Simulation summary

Se4Sr (#65) was studied in r2SCAN meta-GGA, where its enthalpy of formation equals -0.79 eV/atom. Within r2SCAN meta-GGA, HfZr2MoN4 (P3m1) is found to have an enthalpy of formation of -1.40 eV/atom. CeHCl2 (P63/mmc) was studied in LDA+U+SOC (remark: doubtful: the run may have ended in a false, metastable or unconverged electronic or spin state), where its largest single-site spin moment (m_max) equals 0.005 μ_B. Cu3Mg2S4Te (#160) was studied in DFT (PBEsol), where its volume per atom equals 20.4 A^3/atom.